With r2SCAN meta-GGA, we obtain for Zr4CuAs (P4/mcc) a reflectivity (450 nm) of 49 %, a reflectivity (550 nm) of 59 %, a reflectivity (633 nm) of 59 % and a reflectivity (650 nm) of 58 %.
With r2SCAN+U, we obtain for Zr3VF15 (R-3c) a magnitude of e²qQ/h at the V site of 10.3 MHz and a highest V NQR frequency of 2.21 MHz.
With r2SCAN shifted to the HSE06 gap, we obtain for YWN3 (Pm) a n at 589 nm along the indicatrix axis 43° from the crystallographic c axis of 2.72, a refractive index n along [010] at λ = 589 nm of 3.05 and a refractive index at 589 nm in a direction 21° from the a axis of 3.17.
Calculations on BaPdZn (P-6m2) with r2SCAN meta-GGA yield a zz component of the Ba electric-field-gradient tensor in its principal axis system of -7.44 ×10²¹ V/m², an EFG asymmetry (Ba) of 0.00, a magnitude of e²qQ/h at the Ba site of 42.5 MHz, a highest Ba NQR frequency of 21.2 MHz, a zz component of the Pd electric-field-gradient tensor in its principal axis system of 6.18 ×10²¹ V/m² and an EFG asymmetry (Pd) of 0.00.
With r2SCAN meta-GGA, we obtain for Mg3Ni2IrIn3 (P-62m) a wavelength at the reflectance minimum of 570 nm and a reflectance R(λ_dip) of 47 %.
Calculations on CaGaSi (P-6m2) with r2SCAN meta-GGA yield an interband part of Im ε(ω) at a photon energy of 3 eV of 14 and an interband part of Im ε(ω) at a photon energy of 5 eV of 7.4.
With r2SCAN meta-GGA, we obtain for Sc5Ru4Pb (P4/mmm) a reflectivity (450 nm) of 42 %, a reflectivity (550 nm) of 49 %, a reflectivity (633 nm) of 48 % and a reflectivity (650 nm) of 49 %.
With r2SCAN+rVV10, we obtain for Tl3Cr2ZrSe6 (C2/m) a DOS(EF) of 0.20 per eV per atom.
With r2SCAN meta-GGA, we obtain for ordered In0.8Ga0.2Sn (Cmmm) a color coordinate L* of 94, a CIE 1976 a* coordinate of 0.00, a yellowness (b*) of -1 and a CIELAB chroma C* of 1.
With r2SCAN+U, we obtain for VP4O12 (C2/c) a μ_V of 0.83 Bohr magnetons.
Calculations on Hf4CuC3 (P63/mmc) with r2SCAN meta-GGA yield an orbital-resolved DOS at EF for Hf 5d (eV⁻¹ per Hf atom) of 0.48, an orbital-resolved DOS at EF for Cu 3d (eV⁻¹ per Cu atom) of 0.12 and an orbital-resolved DOS at EF for C 2p (eV⁻¹ per C atom) of 0.12.
With r2SCAN meta-GGA, we obtain for EuB2Se4 (I422) a mean Eu Bader volume of 21.8 Å³, a mean B Bader volume of 6.8 Å³ and a mean Se Bader volume of 29.8 Å³.
Calculations on WCrIr2 (I4/mmm) with r2SCAN meta-GGA yield an orbital-resolved DOS at EF for W 5d (eV⁻¹ per W atom) of 0.59, an orbital-resolved DOS at EF for Cr 3d (eV⁻¹ per Cr atom) of 0.85 and an orbital-resolved DOS at EF for Ir 5d (eV⁻¹ per Ir atom) of 0.37.
Calculations on La2RuSn2 (C2/m) with r2SCAN meta-GGA yield a formation enthalpy of -0.68 eV/atom.
With r2SCAN meta-GGA, we obtain for Pd7SnBi2As2 (I4/mmm) an orbital-resolved DOS at EF for Pd 4d (eV⁻¹ per Pd atom) of 0.18, an orbital-resolved DOS at EF for Sn 5s (eV⁻¹ per Sn atom) of 0.027, an orbital-resolved DOS at EF for Sn 5p (eV⁻¹ per Sn atom) of 0.24, an orbital-resolved DOS at EF for Bi 6s (eV⁻¹ per Bi atom) of 0.031, an orbital-resolved DOS at EF for Bi 6p (eV⁻¹ per Bi atom) of 0.43 and an orbital-resolved DOS at EF for As 4s (eV⁻¹ per As atom) of 0.014.
Calculations on AuCrF6 (R-3) with r2SCAN+U shifted to the HSE06 gap yield a computed absorption threshold measured from the band-gap energy of 0.04 eV, a photon energy at which the direct absorption coefficient reaches 10 μm⁻¹ of 2.37 eV, an α_direct at λ = 589 nm of 0.00 per μm and an ideal solar conversion efficiency of a 0.5 micron thick PV cell without phonon-assisted absorption of 13.3 %.